DFT results

Crystal & Symmetry & System & Theory & Result \\
\hline
Ba2ZrTiO6 & P4/mmm & +1% uniaxial strain along [001] & MACE-MPA-0 (machine-learned potential) & volume 14.4 Å³/atom \\
Fe2CoNi & P4/mmm & +0.5% biaxial strain in the (100) plane & TPSS & density of states within about 0.2 eV of the Fermi level 1.142 states/eV per atom; mean Fermi velocity 2.436 10⁵ m/s; spin polarisation near the Fermi level -75.31 %; largest spin moment on one atom 2.711 μB \\